Simulation summary

crystal	space group	case	functional	remark	result
GdNiGa₃Ge	I4/mmm	-	r²SCAN	-	formation energy per atom -0.4 eV/atom
TlAsSe₂	P2₁/c	-	r²SCAN	-	K0 16 GPa
ZnIn₂SnSb₄	Pc	(100) surface plane	RPBE	relaxed again to a volume 9% larger than its try's	adsorption energy of atomic hydrogen at the GGA-RPBE level 0.45 eV
PtCr₂O₈	P3̄	-	r2SCAN+rVV10	-	ρ 4.86 g/cc; ΔE vs. competing phases 45 meV/atom; cohesion energy 4.69 eV/atom
Sc₃FeSi₃	C2/m	-	r²SCAN	-	mean atomic volume 17 Å³ per atom
Li₁₂PtPa₃Se₁₆	C2	-	r²SCAN	-	formation energy per atom -1.3 eV/atom
Cu₃Co₃Te₂O₁₂	R3̄	(022̄1) surface plane, on: cation	r2SCAN+U	with the H2O and NH3 split	cation-site adsorption energy of H₂O relative to that of NH₃ 0.51 eV
MgZn2Te3	Cc	(010) surface	r²SCAN	-	surface formation energy 0.3 J/m^2
RaNb2O6	P21/c	(111) surface	r²SCAN	-	surface formation energy 0.9 J/m^2
Cu₃MnTe₄	P4̄3m	-	r2SCAN+rVV10	-	largest atomic magnetic moment 3.89 μB; saturation magnetisation μ_0M_s 0.00 T; modulus of the electron spin polarization P(EF) 0.00 %; FM stabilisation energy against the most favourable competing order -10 meV per magnetic atom
Sr₂Cu₂CoO₂S₂	I4/mmm	-	r²SCAN	-	formation energy per atom -1.6 eV/atom
MgAl2Se2S2	R-3m	interstitial Se	the study of a defect in DD-RSH-CAM (with r2SCAN+rVV10's lattice and size correction)	-	DD-RSH-CAM acceptor ionisation energy of the defect, measured from the valence band edge 3.05 eV; DD-RSH-CAM energy separation between the deepest defect level and the nearer of the VBM and CBM 0.95 eV